V_O in amorphous In-Ga-O (In:Ga = 3:1 at. ratio), 180-atom model no. 8 by DD-PBE0 + transition-state theory with r2SCAN prefactors (remark: a learned potential made the glass; not checked against measurements; the highest saddle's energy is only estimated; corrected for the glass's own relaxation) → activation energy of diffusion for the defect in the +2 charge state, 100–400 °C 1.62 eV, log10 of the diffusion pre-exponential factor D_0 in cm²/s, charge state +2, 100 to 400 °C 0.4
dissociation of adsorbed CH2C(C)CH2 into adsorbed CH2C(C)CH and H on Ru(0001) by RPBE//rev-vdW-DF2 (remark: not checked against measurements) → energy of reaction with all species adsorbed separately 0.19 eV